Calculated properties

- MgGaF5 in P212121, at 300 K: r2SCAN cutoff frequency for 50% of the phonon heat transport 62 1/cm, cutoff frequency for 90% of the phonon heat transport 135 1/cm
- orthorhombic CeSi3N5 in P212121, calculated at 300 K: r2SCAN cutoff frequency for 50% of the phonon heat transport 59 1/cm, cutoff frequency for 90% of the phonon heat transport 325 1/cm
- orthorhombic MgGaCrS4 in Imma, calculated at 300 K: r2SCAN cutoff frequency for 50% of the phonon heat transport 48 1/cm, cutoff frequency for 90% of the phonon heat transport 154 1/cm
- SrCr2O4 in Pmmn, at 300 K: r²SCAN+U cutoff frequency for 50% of the phonon heat transport 110 1/cm, cutoff frequency for 90% of the phonon heat transport 291 1/cm
- orthorhombic BaAlH5 in Pna21, calculated at 300 K: r2SCAN cutoff frequency for 50% of the phonon heat transport 47 1/cm, cutoff frequency for 90% of the phonon heat transport 173 1/cm
- monoclinic NaSr2PuO6 in P21/c, calculated at 600 K: r2SCAN cutoff frequency for 50% of the phonon heat transport 47 1/cm, cutoff frequency for 90% of the phonon heat transport 462 1/cm
- tetragonal Cs3Mg2Cl7 in I4/mmm, calculated at 300 K: r²SCAN+rVV10 cutoff frequency for 50% of the phonon heat transport 39 1/cm, cutoff frequency for 90% of the phonon heat transport 203 1/cm
- orthorhombic SrCaZnP2 in Cmc21, calculated at 600 K: r2SCAN cutoff frequency for 50% of the phonon heat transport 49 1/cm, cutoff frequency for 90% of the phonon heat transport 137 1/cm